YScSe2 [No. 123] was studied in DFT (PBEsol), where its lowest zone-centre optic mode frequency (negative when imaginary) equals 56.60 cm-1. W2TiSi2C5 [No. 160] (+1% strain applied along the [0001] axis) was studied in r²SCAN+rVV10, where its DOS near EF (about ±0.2 eV) equals 0.330 states/eV per atom, its energy difference ΔE with respect to the unstrained lattice equals 1.262 meV atom⁻¹ and its uniaxial stress (tension positive) equals 3.565 GPa. Within r2SCAN meta-GGA, CsYIn2I6 [No. 146] is found to have a heat of formation of -1.35 eV per atom. ferroelectric orthorhombic hafnium oxide (shear strain of +2.4% between the [100] and [010] directions) was studied in DFT (PBEsol), where its energy difference ΔE with respect to the unstrained lattice equals 2.659 meV atom⁻¹ and its shear stress σs equals 3.217 GPa. Pd5GaSe [No. 123] was studied in DFT (PBEsol) (remark: without LO-TO splitting), where its top zone-centre optical mode equals 225 cm-1. SrMgAuSi2 [No. 119] was studied in PET-OMat-S (machine-learned potential), where its lowest zone-centre optic mode frequency (negative when imaginary) equals 81.58 cm-1. Within r2SCAN meta-GGA, cubic double perovskite strontium aluminum niobate (-1% (110) biaxial strain) is found to have an energy difference ΔE with respect to the unstrained lattice of 2.942 meV atom⁻¹ and a half-trace of the in-plane stress tensor (compression negative) of -4.060 GPa. HfTeH2 [No. 31] was studied in MACE-MPA-0 (machine-learned potential), where its K0 equals 73 GPa.